Q: What does DFT (r2SCAN) give for CuLaSb in P6_3/mmc?
A: The density is 7.232 g/cm³, the mean distance to the nearest neighbour is 2.818 Å, the lattice constant a is 4.399 Å, the lattice constant c is 8.883 Å and the mean distance from the Cu site to its 3 nearest neighbours is 2.540 Å.